DFT results

pristine Nb(110), ordered monolayer of the thiol C4H10S (R-SH → RS* + ½ H2, R = butyl), coverage 3.72 molecules nm⁻², 2 per surface cell; rev-vdW-DF2 (remark: this kind of calculation missed its lab check; such changes were mostly too negative); change in work function on coating -1.91 eV